First-principles data

BaPtGe3(1 0 0) surface in I4mm (4.6-Å-thick slab) was studied in r2SCAN+SOC, where its work function equals 3.7 eV.